Calculated properties

## electron-induced heterolytic cleavage BH2Br → BH2⁺ + Br⁻ in the gas phase
PBE0-D3(BJ)//ωB97X-D3(BJ) results
remark: not checked against measurements
thermochemical onset at 0 K: 9.71 eV

## Cl-atom loss on electron ionization of gaseous NClBr2 (products: NBr2⁺ + Cl + 2 e⁻)
ωB97M-V//ωB97X-D3(BJ) results
remark: not checked against measurements
thermochemical onset at 0 K: 11.23 eV